* ordered Ge0.25Si0.75 [No. 8], +1.5% axial strain in the [100] direction: PBEsol cell parameter a 20.49 angstrom, cell parameter along the b axis 3.876 angstrom, c lattice constant 6.738 angstrom, D_calc 3.109 g cm⁻³, mean distance to the closest neighbouring atom 2.373 angstrom, d_min(Si–first shell) 2.353 angstrom
* Al8Cu3Ir [No. 5]: SevenNet-0 (machine-learned potential) V/N 15.1 Å³/atom
* WVO4 [P21/c], -0.8% biaxial strain in the (010) plane: PBE cell parameter a 5.525 angstrom, cell parameter along the b axis 4.777 angstrom, c lattice constant 5.565 angstrom, D_calc 7.553 g cm⁻³, mean distance to the closest neighbouring atom 1.969 angstrom, d_min(W–first shell) 1.952 angstrom
* bismuth oxyselenide [No. 139]: PBE computed Eg (direct) 1.513 eV
* CdO3Zn2 [No. 44], (001) in-plane biaxial strain of +1.5%, no out-of-plane cell relaxation: optB86b-vdW computed band gap Eg 0.16 eV
* BrCl2CsPb perovskite [No. 123], (100) plane strained biaxially by +2.4%: PBE V/N 41.3 Å³/atom
* CuF8Rb4V [No. 123]: PBE+U V/N 17.9 Å³/atom
* ordered Ge0.25Si0.75O2 [No. 12], (100) plane strained biaxially by -0.5%: HSE06@PBE computed band gap Eg 6.02 eV